Calculated properties

Q: What does TASK on r2SCAN geometries give for GaAlAs2:O (P-4m2, 6.25% of As sites, [O] = 1.4×10²¹ cm⁻³) (ordered alloy, periodic array of neutral dopants, at the undoped r2SCAN lattice, site symmetry mm2, no spin-orbit coupling) (remark: not checked against measurements; another form is close in energy, and other methods may prefer it; the conduction band edge is ill-defined)?
A: The shift on doping of the fourth-lowest level into which the conduction band edge splits (majority spin) is 0.622 eV and the spectral weight of the fourth-lowest level into which the conduction band edge splits (majority spin) is 23 %.

Q: What does r2SCAN on r2SCAN+rVV10 geometries give for 2H-MoS2:Cl (P63/mmc, 6.25% S-site substitution, [Cl] = 2.3×10²¹ cm⁻³) (no SOC, bulk layered, periodic neutral dopants at the undoped r2SCAN+rVV10 lattice constants, 3m site) (remark: not checked against measurements; another form is close in energy, and other methods may prefer it; its carriers are neither clearly free nor bound)?
A: The shift on doping of the fourth-lowest level into which the conduction band edge splits (majority spin) is 0.096 eV and the spectral weight of the fourth-lowest level into which the conduction band edge splits (majority spin) is 12 %.